Relaxed structures from a DFT study of a C vacancy near the interface of SiO2 on 4H-SiC(1-100)

They can include metastable forms and reference structures, such as a clean host or a free molecule. Learned potentials proposed many of the starting structures, and made any amorphous part.

A periodic cell (C79H4O69Si112), relaxed in r2SCAN:
264
Lattice="12.3112 0 0 0 10.0772 0 -0.1149 0.7693 25.09" pbc="T T T"
Si 7.607 5.117 0.211
Si 4.522 5.32 0.171
C 7.787 7.027 0.221
C 1.522 7.168 0.231
C 4.637 7.243 0.163
H 3.069 10.038 0.188
Si 1.476 5.278 0.309
Si 10.715 5.018 0.373
C 10.761 6.922 0.373
Si 3.032 2.788 1.121
C 6.035 4.649 1.083
Si 3.078 7.77 1.137
Si 6.203 7.79 1.082
C 9.299 9.539 1.133
Si 0.01 2.617 1.156
C 9.089 4.389 1.187
C 12.302 4.496 1.177
C 3.032 4.684 1.183
Si 9.256 7.679 1.194
Si 12.299 7.709 1.17
C 3.084 9.633 1.209
C 12.281 9.592 1.175
C 6.25 9.696 1.219
Si 9.199 2.476 1.285
Si 6.083 2.815 1.401
Si 1.529 0.178 2.042
Si 4.628 0.213 2.047
C 1.542 2.071 2.03
C 4.506 2.103 2.044
Si 10.787 0.124 2.089
Si 7.857 0.191 2.055
C 10.803 2.015 2.084
Si 9.162 5.178 2.936
Si 12.277 5.182 2.947
Si 6.092 5.27 2.896
C 3.058 7.141 2.923
C 12.293 7.082 2.94
C 6.145 7.153 2.876
Si 3.037 5.254 2.95
C 9.213 7.077 2.951
Si 7.477 2.778 3.674
Si 1.497 2.699 3.817
Si 4.525 2.714 3.827
Si 10.728 2.686 3.824
C 1.504 4.589 3.842
C 4.571 4.61 3.816
C 7.614 4.644 3.821
C 10.722 4.573 3.815
Si 1.514 7.741 3.825
Si 7.673 7.746 3.808
Si 10.752 7.712 3.837
Si 4.599 7.767 3.796
C 1.505 9.629 3.823
C 4.597 9.648 3.817
C 7.697 9.645 3.831
C 10.745 9.599 3.852
C 9.127 2.097 4.619
Si 3.044 0.186 4.707
Si 6.134 0.195 4.695
Si 9.206 0.2 4.715
Si 12.281 0.176 4.722
C 3.011 2.081 4.721
C 6.071 2.081 4.692
C 12.265 2.073 4.713
Si 1.496 5.224 5.617
Si 4.575 5.235 5.592
Si 7.646 5.244 5.594
Si 10.728 5.219 5.594
C 1.507 7.119 5.609
C 4.592 7.131 5.58
C 7.664 7.138 5.592
C 10.743 7.109 5.61
Si 9.168 2.714 6.438
Si 3.023 2.709 6.484
Si 6.113 2.712 6.456
Si 12.262 2.706 6.481
C 3.04 4.599 6.502
C 6.108 4.601 6.469
C 9.189 4.601 6.474
C 12.259 4.595 6.497
Si 3.051 7.745 6.488
Si 12.275 7.741 6.503
Si 6.128 7.756 6.475
Si 9.205 7.755 6.486
C 3.04 9.633 6.484
C 6.131 9.641 6.472
C 9.213 9.646 6.493
C 12.276 9.629 6.499
C 4.576 2.084 7.329
C 7.65 2.086 7.342
C 1.478 2.081 7.367
C 10.72 2.094 7.366
Si 1.498 10.264 7.379
Si 4.585 10.266 7.352
Si 7.668 10.271 7.364
Si 10.743 10.273 7.389
Si 6.111 5.23 8.236
C 6.136 7.123 8.245
Si 3.043 5.227 8.287
Si 9.198 5.232 8.257
Si 12.252 5.228 8.281
C 3.053 7.121 8.275
C 9.204 7.128 8.263
C 12.267 7.121 8.289
Si 1.473 2.701 9.133
Si 4.583 2.709 9.082
Si 7.654 2.713 9.114
C 7.646 4.601 9.095
Si 4.614 7.737 9.145
Si 7.668 7.754 9.15
C 4.59 9.621 9.121
C 7.674 9.64 9.14
Si 10.732 2.718 9.17
C 1.478 4.592 9.155
C 4.598 4.599 9.171
C 10.716 4.609 9.206
Si 1.505 7.746 9.158
Si 10.723 7.754 9.182
C 1.493 9.633 9.159
C 10.749 9.644 9.172
C 3.042 2.052 9.916
C 6.102 2.075 9.957
C 9.184 2.084 10.016
Si 3.053 10.231 10.01
Si 6.122 10.269 9.993
Si 9.209 10.278 10.045
C -0.033 2.102 10.104
Si -0.033 10.275 10.085
Si 7.639 5.24 10.843
Si 1.474 5.239 10.922
C 1.51 7.13 10.938
C 4.656 7.118 10.933
C 7.674 7.138 10.936
Si 4.639 5.224 10.985
Si 10.71 5.261 11.016
C 10.704 7.155 10.992
Si 3.027 2.704 11.614
Si 6.059 2.681 11.712
C 3.025 4.592 11.749
Si 9.2 2.689 11.79
C 9.114 4.566 11.772
Si 3.102 7.702 11.78
Si -0.039 7.767 11.814
Si 6.167 7.806 11.832
C 3.067 9.573 11.795
C 6.131 9.68 11.762
C 9.214 9.698 11.837
Si -0.028 2.758 11.926
C 6.2 4.554 11.858
C 12.255 4.653 11.93
Si 9.168 7.821 11.876
C -0.028 9.631 11.885
C 1.601 2.052 12.649
C 4.507 2.094 12.592
C 7.596 2.12 12.629
C 10.723 2.091 12.716
Si 1.561 10.224 12.691
Si 4.585 10.281 12.654
Si 7.641 10.332 12.673
Si 10.753 10.296 12.794
O 8.694 4.947 13.145
O 3.272 6.932 13.237
O 12.225 7.108 13.317
Si 7.151 4.451 13.521
Si 2.98 5.34 13.456
O 6.376 7.499 13.463
O 8.968 7.566 13.51
Si 0.068 5.509 13.619
H 10.651 2.486 13.74
O 7.304 2.838 13.884
O 2.112 2.527 13.95
Si 3.757 2.779 14.126
H 4.622 9.823 14.059
O 1.552 5.252 14.198
O 1.722 9.716 14.222
O 7.603 9.724 14.19
O 3.996 4.407 14.329
Si 7.649 8.094 14.338
O 10.817 9.832 14.368
O 11.371 5.087 14.806
O 6.65 5.128 14.864
O 4.194 2.081 15.491
Si 1.76 9.003 15.67
O 2.791 7.744 15.757
O 7.646 7.817 15.933
Si 11.184 9.413 15.896
O 0.235 8.524 15.965
Si 11.326 4.687 16.373
Si 6.111 5.169 16.383
O 5.084 6.424 16.447
O 11.006 3.101 16.47
O 9.956 8.666 16.602
O 11.505 0.618 16.808
Si 3.999 7.539 16.835
O 2.28 10.107 16.752
Si 4.192 2.848 16.918
O 5.481 3.794 16.957
O 2.948 3.868 17.087
O 0.444 4.936 17.136
O 10.12 5.467 17.096
O 4.63 9.043 17.089
Si 8.504 8.355 17.24
O 7.42 5.271 17.277
Si 11.69 2.037 17.48
O 0.931 2.428 17.713
Si 3.589 10.161 17.721
Si 1.527 3.932 17.834
O 4.17 1.585 17.939
Si 8.796 5.543 18.024
O 7.79 9.653 17.956
O 3.296 7.109 18.234
O 8.666 7.152 18.353
O 11.033 2.144 18.946
O 8.897 4.379 19.167
O 3.193 9.603 19.192
O 1.805 4.337 19.372
Si 8.03 10.213 19.494
Si 3.348 8.028 19.571
O 9.599 9.791 19.635
O 7.899 1.795 19.776
O 4.81 7.802 20.209
Si 8.557 3.256 20.323
O 11.703 8.163 20.366
Si 11.278 2.166 20.549
O 2.088 7.607 20.46
O 7.029 9.325 20.462
Si 10.676 9.374 20.762
Si 1.21 4.341 20.875
O 0.203 3.085 21.027
O 11.531 0.647 21.066
O 9.901 2.802 21.115
O 0.395 5.739 21.069
Si 0.624 7.345 21.075
Si 6.117 8.11 21.103
O 6.903 6.697 21.298
O 7.752 4.177 21.432
O 2.452 4.15 21.937
O 9.687 8.949 21.963
Si 7.775 5.635 22.178
O 9.23 6.388 22.343
O 0.67 7.899 22.58
O 5.546 8.492 22.559
Si 9.387 7.845 23.072
O 2.985 9.024 23.13
Si 2.753 4.515 23.486
Si 1.455 8.796 23.646
O 7.3 5.438 23.731
Si 4.517 9.04 23.654
O 0.815 10.306 23.674
O 10.544 0.819 23.849
O 4.086 5.455 23.751
O 4.992 10.621 23.84
O 7.666 0.891 23.875
O 1.446 5.395 23.905
O 8.023 8.209 23.922
O 10.676 8.013 24.045
H 10.616 5.354 24.057
Si 12.018 1.011 24.554
Si 9.125 1.127 24.577
O 2.899 3.268 24.561
Si 6.247 1.187 24.659
O -0.073 2.629 24.762
O 9.146 2.749 24.825
O 6.226 2.793 25.04

A periodic cell (C79H4O69Si112), relaxed in r2SCAN:
264
Lattice="12.3112 0 0 0 10.0772 0 -0.1149 0.7693 25.09" pbc="T T T"
O 8.819 1.997 0.073
Si 7.64 5.056 0.188
Si 4.524 5.29 0.203
C 7.826 6.928 0.194
C 4.677 7.226 0.224
H 3.015 10.05 0.158
Si 1.449 5.347 0.311
C 1.505 7.23 0.255
Si 10.728 5.087 0.367
C 10.776 6.978 0.366
Si 5.785 2.592 0.924
Si 2.858 2.866 1.129
C 6.078 4.486 1.063
C 6.268 0.756 1.229
Si 12.227 2.648 1.18
C 9.145 4.501 1.195
C 12.287 4.529 1.184
C 2.986 4.739 1.185
Si 6.322 7.672 1.154
Si 9.249 7.659 1.19
Si 3.087 7.795 1.154
Si 12.282 7.757 1.187
C 9.155 9.543 1.165
C 12.195 9.635 1.188
C 3.062 9.669 1.186
Si 9.085 2.689 1.529
Si 7.454 9.687 1.936
Si 1.476 0.201 2.032
Si 4.554 0.395 2.018
C 1.435 2.088 2.048
C 4.314 2.247 2.004
Si 10.673 0.145 2.106
C 10.718 2.037 2.123
Si 6.112 5.138 2.899
Si 9.189 5.204 2.949
C 6.157 7.008 2.92
C 12.288 7.092 2.947
C 3.057 7.15 2.93
Si 12.28 5.19 2.958
Si 3.035 5.265 2.957
C 9.218 7.08 2.965
Si 7.775 2.695 3.726
Si 1.504 2.699 3.828
Si 4.541 2.739 3.775
C 1.509 4.59 3.849
C 4.569 4.6 3.82
C 7.663 4.573 3.82
C 10.736 4.565 3.837
Si 1.513 7.745 3.828
Si 4.614 7.744 3.775
Si 10.753 7.709 3.848
C 1.493 9.631 3.811
C 7.641 9.552 3.809
C 4.604 9.651 3.751
Si 10.766 2.671 3.877
Si 7.667 7.661 3.854
C 10.728 9.59 3.855
C 6.155 2.07 4.564
Si 9.186 0.144 4.704
Si 3.05 0.177 4.68
Si 6.13 0.174 4.656
Si 12.276 0.168 4.722
C 9.228 2.038 4.74
C -0.014 2.063 4.738
C 3.045 2.07 4.699
Si 1.507 5.217 5.623
Si 4.59 5.227 5.585
Si 7.667 5.194 5.599
Si 10.744 5.204 5.611
C 1.513 7.112 5.61
C 4.601 7.126 5.572
C 7.68 7.08 5.622
C 10.752 7.094 5.619
Si 6.147 2.687 6.396
Si -0.028 2.691 6.503
Si 3.046 2.695 6.466
Si 9.216 2.679 6.498
C 3.055 4.588 6.496
C 6.121 4.572 6.456
C 9.212 4.568 6.491
C 12.275 4.58 6.51
Si -0.028 7.727 6.508
Si 3.061 7.734 6.481
Si 6.138 7.737 6.471
Si 9.214 7.722 6.502
C 3.049 9.62 6.463
C 6.134 9.627 6.45
C 9.206 9.609 6.489
C 12.28 9.614 6.496
C 4.608 2.065 7.292
C 7.662 2.063 7.338
Si 4.596 10.248 7.334
C 1.506 2.067 7.365
C 10.755 2.069 7.407
Si 1.51 10.25 7.369
Si 7.669 10.247 7.357
Si 10.747 10.248 7.389
Si 6.125 5.208 8.227
C 6.146 7.104 8.24
Si 3.056 5.212 8.282
Si 9.213 5.21 8.268
Si 12.266 5.212 8.29
C -0.034 7.105 8.294
C 3.063 7.107 8.269
C 9.217 7.103 8.277
Si 1.494 2.685 9.131
Si 4.605 2.692 9.059
Si 7.662 2.693 9.112
C 7.657 4.58 9.095
Si 4.624 7.72 9.139
C 4.6 9.605 9.108
C 7.68 9.619 9.135
Si 10.755 2.697 9.192
C 1.494 4.575 9.155
C 4.612 4.58 9.162
C 10.731 4.59 9.217
Si 1.517 7.731 9.156
Si 7.677 7.734 9.15
Si 10.734 7.734 9.191
C 1.505 9.617 9.151
C 10.756 9.622 9.172
C 3.065 2.036 9.905
C 6.112 2.057 9.953
C 9.194 2.065 10.018
Si 3.066 10.215 10.001
Si 6.13 10.25 9.987
Si 9.216 10.259 10.042
C -0.01 2.084 10.112
Si -0.021 10.257 10.082
Si 7.649 5.222 10.843
Si 1.488 5.223 10.921
C 1.522 7.114 10.935
C 4.667 7.102 10.927
C 7.683 7.12 10.937
Si 4.651 5.207 10.977
Si 10.722 5.245 11.024
C 10.715 7.137 11
Si 3.044 2.687 11.606
Si 6.069 2.664 11.707
C 3.039 4.576 11.745
Si 9.209 2.673 11.791
C 9.123 4.55 11.775
Si 3.114 7.686 11.776
Si -0.026 7.752 11.814
Si 6.176 7.789 11.83
C 3.078 9.557 11.789
C 6.14 9.663 11.757
C 9.221 9.681 11.835
Si -0.011 2.742 11.928
C 6.208 4.537 11.855
C -0.04 4.637 11.93
Si 9.177 7.804 11.878
C -0.017 9.614 11.881
C 1.617 2.037 12.644
C 4.52 2.077 12.59
C 7.604 2.105 12.628
Si 4.595 10.264 12.649
C 10.736 2.076 12.714
Si 1.571 10.21 12.685
Si 7.649 10.317 12.669
Si 10.762 10.28 12.789
O 8.698 4.931 13.147
O 3.286 6.916 13.233
O 12.247 7.094 13.318
Si 7.154 4.436 13.521
Si 2.995 5.324 13.453
O 6.382 7.486 13.461
O 8.973 7.552 13.512
Si 0.086 5.494 13.616
H 10.662 2.467 13.739
O 2.127 2.51 13.945
O 7.307 2.822 13.882
Si 3.771 2.763 14.124
H 4.629 9.807 14.054
O 1.568 5.234 14.197
O 1.725 9.704 14.218
O 7.608 9.711 14.187
O 4.011 4.391 14.325
Si 7.654 8.082 14.338
O 10.819 9.818 14.363
O 11.38 5.073 14.794
O 6.65 5.115 14.862
O 4.197 2.071 15.494
Si 1.757 8.995 15.667
O 2.787 7.736 15.752
O 7.648 7.81 15.933
Si 11.184 9.412 15.895
O 0.232 8.518 15.966
Si 11.327 4.687 16.364
Si 6.106 5.162 16.38
O 5.074 6.413 16.447
O 11.003 3.104 16.473
O 9.951 8.681 16.609
O 2.277 10.101 16.748
O 11.518 0.624 16.792
Si 3.989 7.529 16.835
Si 4.191 2.842 16.92
O 5.483 3.786 16.958
O 2.951 3.867 17.093
O 0.444 4.941 17.126
O 10.117 5.476 17.07
O 4.623 9.032 17.092
Si 8.501 8.354 17.243
O 7.414 5.276 17.273
Si 11.693 2.038 17.477
O 0.931 2.436 17.716
Si 3.584 10.155 17.719
Si 1.526 3.941 17.833
O 4.166 1.578 17.939
Si 8.799 5.542 18.007
O 7.771 9.642 17.963
O 3.271 7.104 18.231
O 8.672 7.148 18.351
O 11.034 2.132 18.942
O 8.91 4.365 19.134
O 3.184 9.6 19.191
O 1.791 4.364 19.369
Si 8.012 10.211 19.498
Si 3.334 8.024 19.568
O 9.585 9.801 19.632
O 7.886 1.796 19.768
O 4.805 7.789 20.185
Si 8.555 3.257 20.298
O 11.686 8.187 20.371
Si 11.273 2.179 20.544
O 2.078 7.619 20.472
O 7.008 9.328 20.474
Si 10.659 9.397 20.767
Si 1.187 4.374 20.868
O 0.19 3.108 21.017
O 11.518 0.666 21.08
O 9.894 2.812 21.1
O 0.367 5.768 21.066
Si 0.608 7.373 21.086
Si 6.098 8.1 21.099
O 6.902 6.698 21.295
O 7.761 4.193 21.396
O 2.418 4.199 21.942
O 9.662 8.998 21.969
Si 7.792 5.64 22.159
O 9.233 6.427 22.334
O 0.646 7.941 22.585
O 5.489 8.442 22.551
Si 9.362 7.885 23.069
O 2.954 9.034 23.202
Si 2.695 4.574 23.491
O 7.349 5.381 23.708
Si 1.403 8.845 23.669
Si 4.505 8.97 23.694
O 0.691 10.334 23.683
O 7.567 1.003 23.811
O 4.049 5.482 23.772
O 10.383 1.021 23.945
O 1.415 5.503 23.89
O 7.981 8.214 23.913
O 4.968 10.518 23.919
O 10.642 8.112 24.049
H 10.631 5.418 24.05
O 5.643 3.004 24.363
Si 6.116 1.427 24.464
Si 11.909 1.067 24.574
O 2.734 3.331 24.575
Si 8.943 1.211 24.683
O 12.161 2.682 24.782

A periodic cell (C79H4O69Si112, charge +1, net moment 1 μB), relaxed in r2SCAN:
264
Lattice="12.3112 0 0 0 10.0772 0 -0.1149 0.7693 25.09" pbc="T T T"
Si 4.496 5.34 0.147
C 4.608 7.246 0.15
Si 7.611 5.175 0.174
C 7.771 7.075 0.204
C 1.495 7.195 0.229
H 3.044 10.048 0.176
Si 10.741 5.11 0.349
Si 1.469 5.305 0.302
C 10.748 7.005 0.37
C 6.036 4.657 1.029
Si 3.006 2.807 1.101
Si 5.987 2.824 1.127
Si 3.055 7.783 1.129
Si 6.177 7.788 1.061
Si 12.302 2.657 1.154
C 9.12 4.517 1.157
C 12.295 4.533 1.173
C 3.025 4.698 1.173
Si 9.229 7.718 1.207
Si 12.287 7.751 1.181
C 3.055 9.649 1.2
C 9.231 9.604 1.186
C 12.244 9.636 1.186
C 6.204 9.707 1.193
Si 9.199 2.685 1.312
Si 1.507 0.197 2.042
Si 4.6 0.218 2.033
C 1.527 2.091 2.026
C 4.528 2.116 2
Si 7.746 0.088 2.141
Si 10.749 0.163 2.108
C 10.753 2.06 2.091
Si 6.103 5.235 2.871
Si 9.191 5.211 2.932
Si 3.044 5.26 2.942
C 3.06 7.146 2.913
C 6.156 7.128 2.855
C 12.295 7.099 2.94
Si 12.289 5.2 2.95
C 9.219 7.094 2.958
Si 1.521 2.709 3.816
Si 4.567 2.719 3.792
Si 7.663 2.695 3.76
C 1.516 4.596 3.837
C 4.588 4.605 3.796
C 7.645 4.58 3.774
C 10.736 4.582 3.817
Si 1.521 7.747 3.827
Si 7.674 7.707 3.826
Si 10.762 7.721 3.846
Si 4.604 7.755 3.786
C 1.508 9.636 3.818
C 4.601 9.643 3.803
Si 10.762 2.698 3.851
C 7.687 9.591 3.884
C 10.749 9.609 3.859
C 6.133 2.062 4.626
Si -0.018 0.178 4.73
Si 3.053 0.183 4.703
Si 6.13 0.167 4.709
Si 9.223 0.167 4.749
C -0.016 2.076 4.712
C 3.052 2.08 4.693
C 9.201 2.066 4.686
Si 1.511 5.223 5.617
Si 4.59 5.225 5.582
Si 7.664 5.204 5.588
Si 10.746 5.218 5.603
C 1.518 7.117 5.605
C 4.603 7.121 5.567
C 7.675 7.095 5.592
C 10.755 7.106 5.612
Si 6.143 2.696 6.44
Si -0.026 2.702 6.489
Si 3.048 2.702 6.471
Si 9.208 2.699 6.486
C 3.058 4.592 6.49
C 6.124 4.579 6.452
C 9.209 4.583 6.475
C 12.276 4.59 6.496
Si -0.022 7.736 6.509
Si 3.063 7.738 6.485
Si 6.138 7.734 6.475
Si 9.216 7.731 6.497
C -0.023 9.624 6.498
C 3.053 9.626 6.475
C 6.139 9.623 6.476
C 9.223 9.621 6.508
C 4.603 2.07 7.304
C 7.669 2.07 7.341
C 1.505 2.074 7.356
C 10.752 2.079 7.384
Si 1.514 10.256 7.381
Si 4.595 10.251 7.355
Si 7.678 10.253 7.375
Si 10.76 10.257 7.403
Si 6.127 5.215 8.233
C 6.149 7.107 8.239
Si 3.059 5.218 8.283
Si 9.213 5.22 8.265
Si 12.268 5.22 8.286
C -0.032 7.112 8.288
C 3.067 7.112 8.267
C 9.217 7.112 8.267
Si 1.494 2.693 9.131
Si 4.604 2.698 9.073
Si 7.668 2.7 9.121
C 1.496 4.582 9.148
C 7.66 4.587 9.092
Si 4.627 7.725 9.144
C 4.602 9.61 9.118
C 7.685 9.626 9.142
Si 10.755 2.707 9.186
C 4.613 4.586 9.161
C 10.732 4.598 9.207
Si 1.519 7.737 9.158
Si 7.68 7.74 9.154
Si 10.737 7.742 9.19
C 1.508 9.624 9.155
C 10.763 9.631 9.177
C 3.063 2.041 9.906
C 6.116 2.063 9.954
C 9.2 2.072 10.016
Si 3.067 10.221 10.012
Si 6.134 10.256 9.997
C -0.011 2.092 10.104
Si -0.017 10.265 10.089
Si 9.222 10.266 10.051
Si 7.651 5.228 10.846
Si 1.489 5.23 10.921
C 1.524 7.121 10.932
C 4.669 7.107 10.927
C 7.685 7.126 10.935
Si 4.653 5.213 10.983
Si 10.724 5.252 11.021
C 10.717 7.144 10.994
Si 3.044 2.694 11.61
Si 6.072 2.67 11.713
C 3.04 4.582 11.743
Si 9.214 2.679 11.795
C 9.126 4.555 11.772
Si 3.116 7.692 11.779
Si -0.025 7.759 11.814
Si 6.178 7.795 11.833
C 3.08 9.563 11.793
C 6.143 9.668 11.761
C 9.225 9.687 11.838
Si -0.01 2.75 11.928
C 6.211 4.543 11.854
C -0.04 4.644 11.926
Si 9.18 7.81 11.88
C -0.015 9.621 11.882
C 1.617 2.043 12.644
C 4.521 2.083 12.588
C 7.608 2.11 12.629
C 10.739 2.082 12.714
Si 1.573 10.215 12.691
Si 4.597 10.27 12.656
Si 7.653 10.322 12.676
Si 10.765 10.287 12.795
O 8.701 4.939 13.142
O 3.288 6.92 13.232
O 12.246 7.1 13.314
Si 7.159 4.444 13.524
Si 2.995 5.328 13.455
O 6.385 7.487 13.46
O 8.975 7.555 13.511
Si 0.084 5.502 13.617
H 10.668 2.475 13.739
O 2.128 2.518 13.943
O 7.312 2.829 13.881
Si 3.773 2.767 14.125
H 4.632 9.812 14.059
O 1.566 5.239 14.194
O 1.726 9.708 14.219
O 7.611 9.713 14.189
O 4.014 4.395 14.322
Si 7.655 8.083 14.34
O 10.822 9.823 14.365
O 11.375 5.082 14.792
O 6.657 5.121 14.866
O 4.206 2.069 15.489
O 2.788 7.737 15.748
Si 1.757 8.996 15.669
O 7.645 7.809 15.934
Si 11.184 9.41 15.896
O 0.232 8.518 15.964
Si 11.324 4.688 16.362
Si 6.109 5.164 16.384
O 5.076 6.414 16.445
O 11.004 3.102 16.457
O 9.949 8.675 16.602
O 2.277 10.102 16.748
O 11.51 0.619 16.801
Si 3.99 7.529 16.831
Si 4.196 2.84 16.916
O 5.485 3.786 16.957
O 2.95 3.861 17.074
O 0.444 4.938 17.119
O 10.117 5.47 17.079
O 4.623 9.031 17.093
Si 8.5 8.357 17.24
O 7.414 5.276 17.282
Si 11.689 2.04 17.468
O 0.928 2.432 17.71
Si 3.585 10.155 17.718
Si 1.528 3.935 17.816
O 4.168 1.578 17.938
Si 8.797 5.548 18.013
O 7.773 9.651 17.954
O 3.27 7.101 18.227
O 8.67 7.156 18.353
O 11.024 2.15 18.932
O 8.904 4.386 19.16
O 3.182 9.599 19.19
O 1.803 4.353 19.354
Si 8.017 10.225 19.485
Si 3.334 8.023 19.558
O 9.588 9.806 19.621
O 7.891 1.806 19.773
O 4.806 7.792 20.179
Si 8.563 3.263 20.31
O 11.69 8.175 20.348
Si 11.277 2.176 20.53
O 2.084 7.613 20.473
O 7.014 9.342 20.467
Si 10.672 9.394 20.739
Si 1.198 4.355 20.847
O 0.2 3.095 21.012
O 11.533 0.659 21.056
O 9.902 2.805 21.109
O 0.378 5.748 21.054
Si 0.607 7.354 21.059
Si 6.108 8.107 21.072
O 6.925 6.712 21.268
O 7.776 4.195 21.432
O 2.435 4.169 21.922
O 9.685 8.998 21.956
Si 7.797 5.66 22.15
O 9.242 6.432 22.354
O 5.508 8.431 22.541
O 0.622 7.902 22.573
Si 9.382 7.899 23.061
O 2.932 9.015 23.118
Si 2.731 4.533 23.463
Si 1.399 8.809 23.632
Si 4.47 8.993 23.613
O 4.07 5.466 23.736
O 7.315 5.468 23.711
O 0.744 10.317 23.675
O 4.945 10.565 23.794
O 7.632 0.88 23.865
O 10.467 0.929 23.907
O 1.435 5.423 23.899
O 8.014 8.255 23.914
H 10.645 5.441 24.035
O 10.659 8.114 24.052
O 2.871 3.286 24.547
Si 11.973 1.05 24.562
Si 6.184 1.15 24.587
Si 9.041 1.169 24.63
O -0.106 2.67 24.766
O 6.044 2.772 24.81
O 8.908 2.781 24.95
